{"compound": "tetragonal W₃RuIr₂(101) surface", "space_group": "P4/mmm, No. 123", "system": "10.7 Å film", "method": "HSE06 hybrid DFT", "remark": "doubtful: it includes the strain energy of another functional's geometry", "surface energy [J/m²]": 3.58}
{"compound": "monoclinic TaNb₆Mo₂(100) surface", "space_group": "C2/m, No. 12", "system": "14.6 Å film", "method": "r2SCAN meta-GGA", "surface energy [J/m²]": 2.94}
{"compound": "tetragonal Ba₂Cd(110) surface", "space_group": "I4/mmm, No. 139", "system": "14.8 Å film", "method": "r2SCAN meta-GGA", "surface energy [J/m²]": 0.39}
{"compound": "Ti3NbFe2", "space_group": "P4/mmm", "system": "(110) surface, 4.1 Å film", "method": "HSE06 hybrid DFT", "remark": "doubtful: it includes the strain energy of another functional's geometry", "surface energy [J/m²]": 2.55}
{"compound": "Cr3N", "space_group": "P6322", "system": "(11-20) surface, 4.6 Å film", "method": "HSE06 hybrid DFT", "remark": "doubtful: it includes the strain energy of another functional's geometry", "surface energy [J/m²]": 2.55}
{"compound": "tetragonal CoPtCu₂(100) surface", "space_group": "I4/mmm, No. 139", "system": "5.5 Å film", "method": "r2SCAN meta-GGA", "surface energy [J/m²]": 1.83}
{"compound": "rhombohedral Sc₄IrCoNi₂(112̄0) surface", "space_group": "R3̄m, No. 166", "system": "4.4 Å film", "method": "DFT (PBEsol)", "surface energy [J/m²]": 1.55}
{"compound": "orthorhombic ZrPdSb(001) surface", "space_group": "Pnma, No. 62", "system": "4.0 Å film", "method": "DFT (PBEsol)", "surface energy [J/m²]": 1.60}